First-principles data

compound & system & functional & remark & result \\
\hline
SiO2 on Si0.75Ge0.25(110) strained to Si & interstitial H (charge +1; 1.2 Å into the amorphous SiO2 from the interface; nearest its centre are H at 0.0 Å, O at 1.0 Å and Si at 2.3 Å) in a stack & PBEsol on HSE06 geometries & atoms' shifts narrowly missed their lab check; one small model of the interface & initial-state shift in the 2p binding energy of one silicon atom caused by the defect centered 3.1 Å away 0.48 eV; change in O 1s binding energy on introducing the defect (initial-state model, 2-atom average at 3.2 Å from the defect centre) 0.39 eV; initial-state shift in the 1s binding energy of one oxygen atom caused by the defect centered 3.3 Å away 0.86 eV; initial-state shift in the 2p binding energy of one silicon atom caused by the defect centered 3.3 Å away 0.66 eV; change in Si 2p binding energy on introducing the defect (initial-state model, 2-atom average at 3.4 Å from the defect centre) 0.41 eV; initial-state shift in the 1s binding energy of one oxygen atom caused by the defect centered 3.4 Å away 0.88 eV \\
SiO$_{2}$ on the Si$_{3}$N$_{4}$ substrate & Si dangling bond (backed by three N) with Sb in place of the Si (charge 0; 6.6 Å into the amorphous Si3N4 from the interface; nearest its centre are Sb at 0.0 Å, N at 2.1 Å and N at 2.1 Å) in a stack & PBEsol on HSE06 geometries & atoms' shifts narrowly missed their lab check; one small model of the interface & defect-induced Si 2p BE shift without final-state effects (one atom 3.5 Å from the defect center, higher signed value of the 2 site types there) 0.11 eV; change in N 1s binding energy on introducing the defect (initial-state model, single atom, lower in value of 2 kinds of site 3.6 Å from the defect centre) -0.05 eV; defect-induced N 1s BE shift without final-state effects (one atom 3.6 Å from the defect center, higher signed value of the 2 site types there) 0.14 eV \\